Computed values

beta-carborundum, Li hopping between interstitial positions, path: the lowest for long-range travel, charge +1 by PBEsol (remark: not checked against measurements) -> lowest principal value of the saddle's elastic dipole less the ground state's orientation average (positive if it expands the crystal) -3.8 eV, middle principal value of the saddle's elastic dipole less the ground state's orientation average (positive if it expands the crystal) 5.2 eV, highest principal value of the saddle's elastic dipole less the ground state's orientation average (positive if it expands the crystal) 5.2 eV
hafnium(IV) oxide [Pca21], Mn hopping between interstitial positions, path: the lowest for long-range travel along one line, charge 0 by r2SCAN (remark: a change of spin could lower the barrier; a rival form or path lies close; the supercell may bias an open shell's anisotropy; not checked against measurements) -> lowest principal value of the saddle's elastic dipole less the ground state's orientation average (positive if it expands the crystal) -2.8 eV, middle principal value of the saddle's elastic dipole less the ground state's orientation average (positive if it expands the crystal) 6.3 eV, highest principal value of the saddle's elastic dipole less the ground state's orientation average (positive if it expands the crystal) 17.3 eV
beta-gallium sesquioxide [C2/m], As hopping between interstitial positions, path: the lowest for long-range travel along one line, charge +3 by r2SCAN (remark: a rival form or path lies close; not checked against measurements) -> lowest principal value of the saddle's elastic dipole less the ground state's orientation average (positive if it expands the crystal) -16.5 eV, middle principal value of the saddle's elastic dipole less the ground state's orientation average (positive if it expands the crystal) -13.9 eV, highest principal value of the saddle's elastic dipole less the ground state's orientation average (positive if it expands the crystal) 11.5 eV
theta-aluminum(III) oxide, diffusion of the N_{O}-V_{O} complex, path: the lowest for long-range travel along one line, charge +1 by r2SCAN (remark: a rival form or path lies close; not checked against measurements) -> lowest principal value of the saddle's elastic dipole less the ground state's orientation average (positive if it expands the crystal) -22.4 eV, middle principal value of the saddle's elastic dipole less the ground state's orientation average (positive if it expands the crystal) 8.6 eV, highest principal value of the saddle's elastic dipole less the ground state's orientation average (positive if it expands the crystal) 12.3 eV